First-principles data

We ran ωB97X-D3(BJ) on the reactant complex of the gas-phase abstraction Ru(MeCp)2 + H → Ru(cyclo[C(CH2)CHCHCHCH])(MeCp) + H2 (doublet) and found that its C–H separation for the bond that undergoes scission in the reaction is 1.10 angstrom, its Mayer bond index of the C-H bond that the reaction cleaves is 0.96, its hydrogen–hydrogen distance for the bond formed by the reaction is 5.48 angstrom and its bond order (Mayer) of the H-H bond created by the reaction is 0.00.

When the activated complex of the bimolecular gas-phase abstraction in which SiH(CH3)3 and CH3 react to form SiH(CH2)(CH3)2 and CH4 (doublet path) is calculated with ωB97X-D3(BJ), the breaking C–H bond length is 1.32 angstrom, the breaking-bond C-H MBO is 0.52, the bond-forming C···H distance is 1.38 angstrom and the MBO(C···H) for the bond being formed is 0.51.

When the reactant complex of the gas-phase abstraction Ni(tmeda)Cl2 + F → Ni(CH3N(CH2)CH2CH2N(CH3)CH3)Cl2 + HF (doublet; tmeda: tetramethylethylenediamine) is calculated with ωB97X-D3(BJ) (remark: spin-contaminated), the C–H separation for the bond that undergoes scission in the reaction is 1.09 angstrom, the Mayer bond index of the C-H bond that the reaction cleaves is 0.95, the d(F–H) for the bond formed by the reaction is 2.11 angstrom and the Mayer bond order for the fluorine–hydrogen bond established in the course of the reaction is 0.02.

When the transition state of the gas-phase abstraction Rh(EtCp)(CO)2 + OH → Rh(cyclo[C(CH2CH2)CHCHCHCH])(CO)2 + H2O (doublet path) is calculated with ωB97X-D3(BJ), the breaking C–H bond length is 1.22 angstrom, the breaking-bond C-H MBO is 0.67, the bond-forming O···H distance is 1.30 angstrom and the MBO(O···H) for the bond being formed is 0.40.

We ran ωB97X-D3(BJ) on Rh(Me-amd)(CO)2 + NH2 → Rh(CH3NC(CH2)NCH3)(CO)2 + NH3 in the gas phase (Me-amd: N,N'-dimethylacetamidinate) and found that its first reactant's reacting C–H bond length is 1.10 angstrom, its Mayer's bond order for the reacting carbon-hydrogen bond in the first-listed reactant is 0.94, its Hirshfeld charge q_Rh in reactant 1 is 0.22 e and its Hirshfeld (stockholder) charge on the carbon atom at the site of reaction in the first reactant is -0.10 e.

When the activated complex of the bimolecular gas-phase abstraction in which Nb(CH3)3Cl2 and CH3 react to form Nb(CH2)(CH3)2Cl2 and CH4 (doublet path) is calculated with ωB97X-D3(BJ), the breaking C–H bond length is 1.27 angstrom, the breaking-bond C-H MBO is 0.54, the bond-forming C···H distance is 1.41 angstrom and the MBO(C···H) for the bond being formed is 0.49.